DFT results

Calculations on Sr₃Mg₄Y (P4/mmm) with WC yield a lowest optical phonon at the zone centre (negative if imaginary) of 59.50 cm⁻¹.
Calculations on Mo₅Cr₃ (Cmmm) with MACE-MPA-0 (machine-learned potential) yield a lowest optical phonon at the zone centre (negative if imaginary) of 147.6 cm⁻¹.